Relaxed structures from a DFT study of these cases:
- the reaction Hf(OCH3)2* + F* + CH3OH(g) → Hf(OCH3)3* + HF(g) at a top Hf atom (originally bonded to 6 F) on amorphous HfF4
- the reaction Hf(OCH3)3* + F* → Hf vacancy + HfF(OCH3)3(g) at a top Hf atom (originally bonded to 6 F) on amorphous HfF4
- the reaction Hf* + 4 F* → Hf vacancy + HfF4(g) at a top Hf atom (originally bonded to 6 F) on amorphous HfF4
- the reaction Hf* + 4 F* + 3 CH3OH(g) → Hf vacancy + HfF(OCH3)3(g) + 3 HF(g) at a top Hf atom (originally bonded to 6 F) on amorphous HfF4
- the reaction Hf(OCH3)2* + F* + Si(CH3)3(OCH3)(g) → Hf(OCH3)3* + SiF(CH3)3(g) at a top Hf atom (originally bonded to 6 F) on amorphous HfF4
- the reaction Hf* + 4 F* + 3 Si(CH3)3(OCH3)(g) → Hf vacancy + HfF(OCH3)3(g) + 3 SiF(CH3)3(g) at a top Hf atom (originally bonded to 6 F) on amorphous HfF4
- a top Hf atom (originally bonded to 6 F) carrying 2 OCH3 (the surface has 2 F fewer) on amorphous HfF4
- a top Hf atom (originally bonded to 6 F) carrying 3 OCH3 (the surface has 3 F fewer) on amorphous HfF4

They can include metastable forms and reference structures, such as a clean host or a free molecule. Learned potentials proposed many of the starting structures, and made any amorphous part.

A slab (C3F81H9Hf21O3), relaxed in r2SCAN+rVV10 with the first 41 atoms held:
117
Lattice="11.8 0 0 0 11.8 0 0 0 30" pbc="T T F"
F 5.717 9.584 6
F 1.492 7.548 6.907
F 9.397 2.659 7.144
F 1.214 11.111 7.293
F 5.964 4.958 7.647
F 2.848 3.16 7.697
F 9.274 11.02 7.718
F 5.382 11.571 7.737
F 3.58 6.214 7.822
F 3.494 8.928 7.803
Hf 5.394 9.531 7.841
F 5.854 7.575 8.051
F 11.416 1.073 8.326
F 5.754 2.096 8.572
F 0.294 3.442 8.555
F 7.288 9.639 8.612
F 8.407 6.707 8.658
Hf 2.073 7.484 8.687
Hf 10.201 2.698 8.822
F 10.072 4.825 8.817
F 11.653 7.276 8.796
F 3.118 0.094 8.944
F 1.584 5.478 9.087
Hf 5.205 5.897 9.073
Hf 1.021 11.507 9.11
F 1.482 9.423 9.271
Hf 2.189 3.504 9.42
Hf 8.826 10.73 9.517
Hf 5.036 0.693 9.615
F 9.318 0.978 9.594
F 9.474 8.8 9.646
Hf 9.971 6.732 9.745
F 4.931 10.3 9.732
F 11.016 10.793 9.744
F 8.427 3.249 9.844
F 3.878 7.447 9.807
F 1.375 1.622 9.867
F 7.02 11.754 9.894
F 3.743 4.77 10.005
F 3.712 2.307 10.123
F 6.196 4.356 10.172
F 6.27 6.85 10.538
F 1.63 7.317 10.841
F 10.86 2.779 10.882
F 10.908 5.318 10.987
F 1.725 11.22 11.124
F 6.021 1.925 11.174
F 1.285 3.851 11.312
F 8.667 6.606 11.307
F 11.045 7.735 11.308
F 4.154 0.238 11.477
Hf 7.344 3.398 11.538
F 7.431 8.901 11.536
F 9.025 11.059 11.573
F 8.414 1.651 12.037
F 11.294 0.423 12.084
F 9.141 4.075 12.214
F 6.863 5.166 12.39
F 2.376 9.203 12.427
Hf 11.309 4.003 12.502
Hf 7.013 7.278 12.488
Hf 0.833 7.8 12.618
F 4.976 7.148 12.672
F 11.682 9.63 12.73
Hf 2.875 11.144 12.791
F 0.518 5.788 12.882
F 4.653 10.1 12.877
F 2.389 1.388 13.015
Hf 9.699 0.464 13.109
F 4.195 4.438 13.278
F 10.536 2.371 13.481
F 6.794 2.944 13.509
F 2.549 6.869 13.459
F 1.122 3.422 13.747
F 4.616 1.466 13.82
F 8.503 6.952 13.814
F 10.91 7.651 13.837
F 6.691 8.79 13.941
F 9.471 10.362 13.904
F 1.295 11.081 14.026
F 6.564 11.523 13.955
F 10.408 4.911 14.153
Hf 3.094 2.894 14.289
F 6.149 6.196 14.53
Hf 4.182 6.26 14.506
F 8.384 1.196 14.624
F 1.13 8.574 14.625
F 10.905 0.15 14.779
F 4.236 8.374 14.847
Hf 11.368 9.901 14.847
F 3.593 10.995 14.797
Hf 5.421 10.059 14.885
Hf 6.386 1.632 15.031
F 2.812 4.743 15.16
F 4.914 3.093 15.444
Hf 9.958 6.562 15.412
F 2.492 2.003 15.817
O 10.049 8.654 15.892
F 5.559 0.094 16.074
O 11.515 6.201 16.415
F 4.228 6.376 16.396
F 6.168 9.393 16.497
F 0.269 10.349 16.541
F 7.112 2.327 16.621
O 8.55 6.079 16.558
H 6.923 4.93 17.047
H 1.201 4.979 17.13
C 9.477 9.145 17.124
H 9.429 10.236 17.099
H 1.518 6.72 17.248
H 6.703 6.681 17.233
H 8.468 8.751 17.228
C 0.746 5.951 17.332
C 7.41 5.858 17.351
H 10.102 8.842 17.964
H 7.703 5.774 18.4
H 0.349 5.953 18.351

A slab (C3F81H9Hf21O3), relaxed in r2SCAN+rVV10 with the first 41 atoms held:
117
Lattice="11.8 0 0 0 11.8 0 0 0 30" pbc="T T F"
F 5.717 9.584 6
F 1.492 7.548 6.907
F 9.397 2.659 7.144
F 1.214 11.111 7.293
F 5.964 4.958 7.647
F 2.848 3.16 7.697
F 9.274 11.02 7.718
F 5.382 11.571 7.737
F 3.58 6.214 7.822
F 3.494 8.928 7.803
Hf 5.394 9.531 7.841
F 5.854 7.575 8.051
F 11.416 1.073 8.326
F 5.754 2.096 8.572
F 0.294 3.442 8.555
F 7.288 9.639 8.612
F 8.407 6.707 8.658
Hf 2.073 7.484 8.687
Hf 10.201 2.698 8.822
F 10.072 4.825 8.817
F 11.653 7.276 8.796
F 3.118 0.094 8.944
F 1.584 5.478 9.087
Hf 5.205 5.897 9.073
Hf 1.021 11.507 9.11
F 1.482 9.423 9.271
Hf 2.189 3.504 9.42
Hf 8.826 10.73 9.517
Hf 5.036 0.693 9.615
F 9.318 0.978 9.594
F 9.474 8.8 9.646
Hf 9.971 6.732 9.745
F 4.931 10.3 9.732
F 11.016 10.793 9.744
F 8.427 3.249 9.844
F 3.878 7.447 9.807
F 1.375 1.622 9.867
F 7.02 11.754 9.894
F 3.743 4.77 10.005
F 3.712 2.307 10.123
F 6.196 4.356 10.172
F 6.271 6.85 10.536
F 1.629 7.316 10.84
F 10.86 2.779 10.882
F 10.909 5.318 10.987
F 1.724 11.221 11.124
F 6.021 1.925 11.175
F 1.285 3.852 11.312
F 8.667 6.606 11.307
F 11.043 7.735 11.309
F 4.153 0.239 11.478
Hf 7.344 3.398 11.538
F 7.431 8.902 11.536
F 9.026 11.058 11.573
F 8.414 1.651 12.039
F 11.294 0.424 12.084
F 9.141 4.075 12.213
F 6.863 5.166 12.389
F 2.375 9.203 12.424
Hf 11.309 4.003 12.502
Hf 7.013 7.278 12.488
Hf 0.833 7.801 12.617
F 4.976 7.15 12.669
F 11.682 9.631 12.728
Hf 2.875 11.144 12.791
F 0.517 5.79 12.884
F 4.652 10.1 12.876
F 2.39 1.388 13.018
Hf 9.699 0.463 13.11
F 4.195 4.438 13.277
F 10.537 2.371 13.482
F 6.795 2.947 13.51
F 2.55 6.869 13.455
F 1.123 3.424 13.747
F 4.617 1.47 13.821
F 8.505 6.951 13.812
F 10.911 7.657 13.841
F 6.693 8.791 13.941
F 9.47 10.361 13.906
F 1.296 11.08 14.026
F 6.563 11.525 13.953
F 10.405 4.913 14.151
Hf 3.095 2.896 14.291
F 6.151 6.199 14.525
Hf 4.182 6.263 14.503
F 8.384 1.195 14.626
F 1.134 8.574 14.622
F 10.907 0.147 14.778
F 4.236 8.375 14.844
Hf 11.367 9.896 14.845
F 3.595 10.999 14.796
Hf 5.422 10.061 14.883
Hf 6.387 1.634 15.031
F 2.814 4.747 15.158
F 4.914 3.096 15.446
Hf 9.956 6.562 15.413
F 2.486 2.013 15.822
O 10.047 8.652 15.893
F 5.561 0.096 16.073
O 11.51 6.191 16.415
F 4.231 6.379 16.394
F 6.165 9.395 16.497
F 0.272 10.34 16.539
F 7.112 2.331 16.621
O 8.543 6.074 16.552
H 6.888 4.943 16.985
H 1.185 4.938 17.098
C 9.466 9.16 17.114
H 9.381 10.248 17.056
H 1.545 6.671 17.201
H 8.471 8.736 17.237
C 7.4 5.84 17.336
C 0.757 5.921 17.307
H 6.714 6.686 17.263
H 10.106 8.904 17.958
H 0.387 5.937 18.335
H 7.692 5.691 18.378

A slab (C3F81H9Hf21O3), relaxed in r2SCAN+rVV10 with the first 41 atoms held:
117
Lattice="11.8 0 0 0 11.8 0 0 0 30" pbc="T T F"
F 5.717 9.584 6
F 1.492 7.548 6.907
F 9.397 2.659 7.144
F 1.214 11.111 7.293
F 5.964 4.958 7.647
F 2.848 3.16 7.697
F 9.274 11.02 7.718
F 5.382 11.571 7.737
F 3.58 6.214 7.822
F 3.494 8.928 7.803
Hf 5.394 9.531 7.841
F 5.854 7.575 8.051
F 11.416 1.073 8.326
F 5.754 2.096 8.572
F 0.294 3.442 8.555
F 7.288 9.639 8.612
F 8.407 6.707 8.658
Hf 2.073 7.484 8.687
Hf 10.201 2.698 8.822
F 10.072 4.825 8.817
F 11.653 7.276 8.796
F 3.118 0.094 8.944
F 1.584 5.478 9.087
Hf 5.205 5.897 9.073
Hf 1.021 11.507 9.11
F 1.482 9.423 9.271
Hf 2.189 3.504 9.42
Hf 8.826 10.73 9.517
Hf 5.036 0.693 9.615
F 9.318 0.978 9.594
F 9.474 8.8 9.646
Hf 9.971 6.732 9.745
F 4.931 10.3 9.732
F 11.016 10.793 9.744
F 8.427 3.249 9.844
F 3.878 7.447 9.807
F 1.375 1.622 9.867
F 7.02 11.754 9.894
F 3.743 4.77 10.005
F 3.712 2.307 10.123
F 6.196 4.356 10.172
F 6.261 6.846 10.548
F 10.841 2.795 10.873
F 1.645 7.321 10.854
F 10.876 5.33 11.014
F 1.745 11.213 11.12
F 6.023 1.936 11.176
F 1.279 3.838 11.298
F 8.663 6.628 11.315
F 11.067 7.758 11.271
F 4.177 0.23 11.483
Hf 7.35 3.403 11.537
F 7.399 8.9 11.559
F 8.996 11.024 11.578
F 11.288 0.343 12.043
F 8.411 1.647 12.016
F 9.138 4.09 12.275
F 6.856 5.165 12.387
Hf 11.31 4.016 12.524
Hf 6.998 7.269 12.505
F 2.344 9.208 12.463
Hf 0.817 7.788 12.627
F 4.959 7.156 12.684
F 0.569 5.754 12.848
F 11.618 9.594 12.788
Hf 2.892 11.141 12.786
F 4.652 10.078 12.883
F 2.412 1.37 13.02
Hf 9.696 0.45 13.07
F 4.206 4.445 13.295
F 10.577 2.311 13.379
F 6.81 2.951 13.511
F 2.531 6.895 13.514
F 1.158 3.392 13.726
F 10.899 7.452 13.744
F 4.642 1.486 13.804
F 8.494 6.919 13.833
F 6.699 8.784 13.97
F 9.468 10.406 13.958
F 1.302 11.08 14.027
F 6.562 11.52 13.958
Hf 3.111 2.891 14.298
O 10.558 4.713 14.433
F 6.149 6.203 14.518
Hf 4.173 6.26 14.527
F 8.394 1.197 14.597
F 1.04 8.563 14.653
F 10.923 0.227 14.754
F 3.607 11.019 14.792
F 4.238 8.38 14.877
Hf 11.393 9.994 14.886
Hf 5.424 10.058 14.898
Hf 6.397 1.633 15.025
F 2.82 4.732 15.178
Hf 9.983 6.547 15.388
F 4.923 3.076 15.467
H 11.382 3.128 15.534
H 9.595 3.177 15.489
C 10.504 3.771 15.546
F 2.486 1.977 15.805
O 10.1 8.655 15.817
F 5.573 0.108 16.082
F 4.282 6.353 16.41
H 10.518 4.316 16.493
F 11.563 6.408 16.456
F 6.167 9.413 16.519
F 7.174 2.364 16.579
O 8.596 6.121 16.584
F 0.265 10.455 16.586
H 9.386 10.276 16.928
H 8.43 8.791 17.047
C 9.442 9.185 16.993
H 6.926 5.024 17.054
H 6.746 6.782 17.199
C 7.428 5.945 17.352
H 10.016 8.917 17.88
H 7.696 5.878 18.409

A slab (C3F81H9Hf21O3), relaxed in r2SCAN+rVV10 with the first 41 atoms held:
117
Lattice="11.8 0 0 0 11.8 0 0 0 30" pbc="T T F"
F 5.717 9.584 6
F 1.492 7.548 6.907
F 9.397 2.659 7.144
F 1.214 11.111 7.293
F 5.964 4.958 7.647
F 2.848 3.16 7.697
F 9.274 11.02 7.718
F 5.382 11.571 7.737
F 3.58 6.214 7.822
F 3.494 8.928 7.803
Hf 5.394 9.531 7.841
F 5.854 7.575 8.051
F 11.416 1.073 8.326
F 5.754 2.096 8.572
F 0.294 3.442 8.555
F 7.288 9.639 8.612
F 8.407 6.707 8.658
Hf 2.073 7.484 8.687
Hf 10.201 2.698 8.822
F 10.072 4.825 8.817
F 11.653 7.276 8.796
F 3.118 0.094 8.944
F 1.584 5.478 9.087
Hf 5.205 5.897 9.073
Hf 1.021 11.507 9.11
F 1.482 9.423 9.271
Hf 2.189 3.504 9.42
Hf 8.826 10.73 9.517
Hf 5.036 0.693 9.615
F 9.318 0.978 9.594
F 9.474 8.8 9.646
Hf 9.971 6.732 9.745
F 4.931 10.3 9.732
F 11.016 10.793 9.744
F 8.427 3.249 9.844
F 3.878 7.447 9.807
F 1.375 1.622 9.867
F 7.02 11.754 9.894
F 3.743 4.77 10.005
F 3.712 2.307 10.123
F 6.196 4.356 10.172
F 6.261 6.846 10.547
F 10.841 2.796 10.873
F 1.644 7.32 10.853
F 10.876 5.33 11.013
F 1.745 11.213 11.12
F 6.023 1.936 11.176
F 1.278 3.843 11.299
F 8.662 6.625 11.313
F 11.065 7.756 11.275
F 4.177 0.231 11.483
Hf 7.35 3.402 11.537
F 7.401 8.899 11.556
F 8.995 11.024 11.577
F 11.287 0.344 12.042
F 8.412 1.647 12.017
F 9.138 4.089 12.275
F 6.856 5.164 12.386
Hf 11.31 4.016 12.525
Hf 6.998 7.269 12.503
F 2.348 9.208 12.46
Hf 0.819 7.791 12.626
F 4.959 7.156 12.682
F 11.625 9.599 12.783
Hf 2.892 11.141 12.786
F 0.558 5.76 12.855
F 4.654 10.079 12.883
F 2.413 1.372 13.018
Hf 9.696 0.448 13.071
F 4.209 4.444 13.295
F 10.578 2.311 13.38
F 6.81 2.951 13.511
F 2.532 6.891 13.509
F 1.159 3.395 13.725
F 4.642 1.485 13.805
F 8.498 6.919 13.829
F 10.9 7.473 13.754
F 6.7 8.785 13.966
F 9.47 10.399 13.952
F 1.303 11.082 14.026
F 6.564 11.52 13.957
Hf 3.111 2.892 14.297
O 10.556 4.716 14.433
F 6.151 6.207 14.514
Hf 4.175 6.261 14.524
F 8.395 1.197 14.598
F 1.05 8.565 14.65
F 10.921 0.22 14.755
F 3.609 11.018 14.792
F 4.239 8.38 14.874
Hf 11.392 9.986 14.883
Hf 5.426 10.058 14.896
Hf 6.397 1.633 15.026
F 2.82 4.733 15.176
Hf 9.979 6.55 15.388
F 4.924 3.076 15.467
H 11.384 3.135 15.538
H 9.597 3.173 15.485
C 10.502 3.773 15.546
F 2.485 1.978 15.804
O 10.098 8.658 15.828
F 5.575 0.107 16.082
F 4.283 6.353 16.407
H 10.507 4.318 16.493
F 11.556 6.41 16.461
F 6.173 9.411 16.515
F 7.174 2.365 16.58
O 8.589 6.127 16.581
F 0.271 10.452 16.579
C 9.467 9.159 17.031
H 9.451 10.253 17.015
H 6.912 5.041 17.053
H 8.442 8.798 17.074
H 6.743 6.802 17.194
C 7.42 5.96 17.349
H 10.036 8.831 17.901
H 7.687 5.894 18.406
